Computed values

formula & symmetry & theory & elastic Debye temperature [K] \\
\hline
Cu5Ga & Cmmm & GGA-PBEsol & 340.3 \\
AuPd2Ta & #166 & GGA-PBEsol & 253.2 \\
O3PbZn2 & #71 & vdW-DF-cx & 367.5 \\
Ca4SeTe3 & Cmmm & LDA & 276.7 \\
Ge2V & #139 & r²SCAN & 526.1 \\
CLu6N2 & #12 & GGA-PBEsol & 280.5 \\
Hf3N8Ta5 & #38 & GGA-PBEsol & 539.8 \\
Cl5Na4Tl & #71 & r²SCAN & 228.3 \\